DFT results

r²SCAN gives C2 Ti3 Zr1 (space group P$\bar{3}$m1) a real part ε$_1$ of the complex permittivity for 633 nm light of 3.7 and an Im(ε) at 633 nm of 12.
r²SCAN gives Au2 Rh1 Y1 (space group I4/mmm) a real part ε$_1$ of the complex permittivity for 633 nm light of 0.51 and an Im(ε) at 633 nm of 25.
r²SCAN gives NiZr6N4 (space group Cmcm) a real part ε$_1$ of the complex permittivity for 633 nm light of -5.6 and an Im(ε) at 633 nm of 18.
r²SCAN gives Ir1 La2 Sn2 (space group C2/m) a real part ε$_1$ of the complex permittivity for 633 nm light of 5.9 and an Im(ε) at 633 nm of 19.
r²SCAN+rVV10 gives Ca2 Cu2 Sr1 (space group Cmc2$_1$) a real part ε$_1$ of the complex permittivity for 633 nm light of -9.9 and an Im(ε) at 633 nm of 7.0.
r²SCAN predicts that Cu1 Pd1 Si1 (space group P4/nmm) has a real part ε$_1$ of the complex permittivity for 633 nm light of -8.3 and an Im(ε) at 633 nm of 12.
r²SCAN gives Ge2 Hf2 Pd1 (space group C2/m) a real part ε$_1$ of the complex permittivity for 633 nm light of 5.0 and an Im(ε) at 633 nm of 21.
r²SCAN gives Ba1 P2 V2 (space group I4/mmm) a real part ε$_1$ of the complex permittivity for 633 nm light of 2.9 and an Im(ε) at 633 nm of 11.
r²SCAN predicts that In (space group Fm$\bar{3}$m) has a real part ε$_1$ of the complex permittivity for 633 nm light of -41 and an Im(ε) at 633 nm of 16.
r²SCAN gives RhSnAs (space group P21/c) a real part ε$_1$ of the complex permittivity for 633 nm light of 7.3 and an Im(ε) at 633 nm of 16.
r²SCAN gives Er2 Rh1 Si3 (space group P6$_3$/mmc) a real part ε$_1$ of the complex permittivity for 633 nm light of 4.3 and an Im(ε) at 633 nm of 24.
r²SCAN gives Mo3 Ti4 Zn1 (space group Pmmm) a real part ε$_1$ of the complex permittivity for 633 nm light of -0.79 and an Im(ε) at 633 nm of 27.
r²SCAN gives C2 Cr1 Y1 (space group P6$_3$/mmc) a real part ε$_1$ of the complex permittivity for 633 nm light of 4.3 and an Im(ε) at 633 nm of 14.
r²SCAN predicts that Hf3Zr3GeSb2 (space group P-62m) has a real part ε$_1$ of the complex permittivity for 633 nm light of -1.5 and an Im(ε) at 633 nm of 29.
r²SCAN predicts that Ca1 La2 Sn5 (space group Cmcm) has a real part ε$_1$ of the complex permittivity for 633 nm light of -3.0 and an Im(ε) at 633 nm of 26.
r²SCAN predicts that Co7 Ir1 (space group Fm$\bar{3}$m) has a real part ε$_1$ of the complex permittivity for 633 nm light of -8.8 and an Im(ε) at 633 nm of 25.